| compound | space group | case | method | remark | result |
|---|---|---|---|---|---|
| HfNb2TiO8 | Pm | - | r²SCAN+D3(BJ) | - | DOS within ~0.4 eV of EF 0.220 states/eV per atom |
| ZrTaCSn | P-3m1 | (11-20) surface, 8.2 Å film | vdW-DF-C09 | - | DOS within ~0.2 eV of EF 0.485 states/eV per atom |
| tetragonal Ga5RuU | No. 123 | V_Ru^×, supercell size: 28 atoms | PBEsol | - | average outward displacement of the defect's nearest neighbors -0.095 angstrom; maximum change in position of a host atom 0.101 angstrom |
| tetragonal ordered Mg0.5Zn0.5FePd6 | No. 139 | - | r2SCAN | - | DOS within ~0.4 eV of EF 0.724 states/eV per atom; spin polarization near the Fermi level -20.15 %; largest local magnetic moment (spin contribution) 3.467 μB |
| trigonal HfS3Se3Sn2 | No. 156 | As_S (site 2 of 3), 1 out of 12 | r²SCAN+D3(BJ) | doubtful: the moment doesn't fit the electron count, so bands are partly filled on this k-mesh | M_tot per cell 0.780 μB; largest local magnetic moment (spin contribution) 0.172 μB |
| CdZn4S2Te3 | R3m | (11-20) surface, 8.3 Å film | MS1 | - | ionization energy 5.6 eV |
| pyrite-type GeN2 (110) | - | 8.3 Å slab | HSE06 | - | computed band gap 0.0 eV |
| cubic AsMnMo (110) | No. 216 | 5.9 Å slab | r²SCAN+rVV10 | doubtful | vacuum work function 4.4 eV |
| MgSrZn | - | (001) film, ~8 Å thick, indexed on the ordered crystal's axes | PBEsol | - | DOS within ~0.2 eV of EF 0.768 states/eV per atom |
| tetragonal Ag5InSn | No. 123 | Sn_Ag^× (12-fold site), supercell size: 28 atoms | HSE06 | doubtful | DOS within ~0.4 eV of EF 0.280 states/eV per atom |
| RbCaCl3 | R3c | neutral Ca vacancy, 40-atom cell | r²SCAN+D3(BJ) | - | M_tot per cell 2 μB; largest local magnetic moment (spin contribution) 0.239 μB |
| A15 Nb3Sn | No. 223 | Mo_Nb, 1 out of 24 | PET-OMAD-S (machine-learned potential) | - | ΔE_sub 0.2 eV |
| tetragonal As2CaY2 (100) | No. 127 | 7.8 Å slab | v2-sregTM | - | ionization energy 3.5 eV |
| tetragonal BaNiP2V (100) | No. 119 | 3.9 Å slab | r2SCAN | - | electron affinity (EA) 3.8 eV |
| rhombohedral GeHfO6Zn2 | No. 146 | - | PBEsol | - | polycrystalline transverse sound velocity 2.621 km/s; Debye temperature from elastic wave velocities 399.7 K |
| tetragonal BIn2Sb3 | No. 119 | S_Sb (next to 2 B), 1 out of 15 | PBEsol | doubtful: a missing or small moment may come from starting with too little spin, or none | DOS within ~0.4 eV of EF 0.178 states/eV per atom |